Task: estimate the DFT (PBE) result for K₂CdSiSe₄ in I4̄.
Answer: atomic volume 31 A^3/atom

Task: estimate the PET-MAD-S 1.6 (machine-learned potential) result for La₂AgInSb₄ in P4̄m2 (under 1.5 GPa pressure).
Answer: atomic volume 27 A^3/atom